Computed values

intermetallic TaCo₄Cu (#216) (+4.5% biaxial strain in the (001) plane, other dimensions held) was studied in LDA, where its D(E) averaged from about 0.2 eV below to about 0.2 eV above E_F equals 1.472 states/eV per atom, its electron spin polarization in an energy window around E_F equals -57.29 % and its maximum local spin moment equals 0.994 μ_B.